Simulation summary

## Li2GeO3 (lithium metagermanate) in Cmc2_1, -0.5% biaxial strain in the (010) plane
PBE+D3(BJ) results
remark: doubtful
hole mass (harmonic mean over directions): 2.911 m_e

## AlGaSb2 in R3m
PET-MAD-S 1.6 (machine-learned potential) results
lowest optical phonon at the zone centre (negative if imaginary): 45.24 cm⁻¹

## Ti3Mo3Al2C4 in P3m1, +1% biaxial strain in the (10-10) plane
GGA-PBE results
density of states within about 0.4 eV of the Fermi level: 0.449 states/eV per atom
energy relative to the unstrained cell: 2.910 meV/atom
mean in-plane stress, positive in tension: 3.790 GPa

## AlInZn3O6 in R3m, +2% biaxial strain in the (0001) plane
PET-OMat-S (machine-learned potential) results
volume: 12.2 Å³ per atom

## Zn2SSe in P3m1, P3m1 order with 12% unlike pairs
GGA-PBEsol results
remark: doubtful: it includes the strain energy of another functional's geometry
energy relative to the P63mc order: -0.456 meV/atom

## AlCuPtRu2 in I4mm
SevenNet-l3i5 (machine-learned potential) results
bulk modulus: 286 GPa

## γ-silver sulfide iodide
HSE06@PBE results
computed smallest direct gap: 1.713 eV
expt.: Ag3SI (α, Im-3m): optical gap 1.47 eV (298 K, quenched, photoacoustic spectroscopy)

## Al3P2As in Imm2, +2.4% biaxial strain in the (001) plane
HSE06@PBE results
computed band gap: 1.91 eV